crystal & case & theory & remark & result \\
\hline
reaction Cu(hfac)2* → Cu(CF3C(O)CC(CF3)O)(hfac)* + H* on Al-terminated θ-CuAl2(001) precovered with 2.7 C2H5 per nm² & 1.83 nm² cell, hfac: hexafluoroacetylacetonate & optB88-vdW//rev-vdW-DF2 & the same calculation in rev-vdW-DF2 missed its lab check on clean surfaces' barriers; the surface itself rearranges; it may split as it lands; a lower path, on which other bonds change too, may exist; further bonds break past the saddle & activation barrier from the adsorbed reactant 2.85 eV \\
reaction Ru(cymene)(chd)* → Ru(cymene)* + chd* on Ru(0001) precovered with 5.7 CO per nm² & 1.59 nm² cell, chd: 1,3-cyclohexadiene, cymene: p-cymene & rev-vdW-DF2 & this method missed its lab check on clean surfaces' barriers; the barrier may be too high, as the path starts above the reactants' lowest state; the path may rise further; only an estimate, as no saddle converged & activation barrier from the adsorbed reactant 1.56 eV \\
reaction Ir(C2H4)2(Cp)* → Ir(C2H4)(Cp)* + C2H4* on Ir(211) precovered with 7.7 O per nm² & surface cell area 1.82 nm² & r²SCAN+rVV10//rev-vdW-DF2 & the same calculation in rev-vdW-DF2 missed its lab check on clean surfaces' barriers & activation barrier from the adsorbed reactant 0.87 eV; energy of the transition state relative to the gas-phase reactant -1.45 eV \\
NbSi₂(101̄2) surface reaction SiH₂I₂* → SiHI₂* + H* (Si-terminated slab, 13.7 at./nm² of preadsorbed Si) & surface cell area 1.53 nm² & r²SCAN+rVV10//rev-vdW-DF2 & the same calculation in rev-vdW-DF2 missed its lab check on clean surfaces' barriers; the layer has a lower arrangement that the search missed & activation barrier from the adsorbed reactant 0.55 eV; reverse activation barrier from the separately adsorbed products 1.64 eV; energy of the transition state relative to the gas-phase reactant -0.08 eV \\
COOH(ads) → CO(ads) + OH(ads) on C54-TiSi₂(131), Si/Ti-terminated, Miller indices referred to axes a < b < c & - & rev-vdW-DF2 & this method missed its lab check & activation barrier from the adsorbed reactant 0.48 eV \\
Co(CH₃N(CH₃)CH₂CHN(CH₃)CH₃)Cl₂* dissociation to CoCl₂* and CH₃N(CH₃)CH₂CHN(CH₃)CH₃* on Si-terminated CoSi₂(111) & - & RPBE//rev-vdW-DF2 & a bond is so stretched that an adsorbate may be little more than its pieces; the top lies below the separated reactants or products & activation barrier from the adsorbed reactant -0.02 eV \\
reaction Ti(CH3)2Cp2* → Ti(CH3)Cp2* + CH3* on N/Ti-terminated TiN(100) & - & rev-vdW-DF2 & this method missed its lab check; the barrier may be too low, as DFT didn't follow the whole path & activation barrier from the adsorbed reactant 0.47 eV; energy of the transition state relative to the gas-phase reactant -0.41 eV \\
bond-breaking step that turns adsorbed CHNC(CH₃)NCH into adsorbed CHNC(CH₃)NC plus hydrogen adatom on Al/Ru-terminated RuAl(110) & - & optB88-vdW//rev-vdW-DF2 & the same calculation in rev-vdW-DF2 missed its lab check & activation barrier from the adsorbed reactant 0.33 eV \\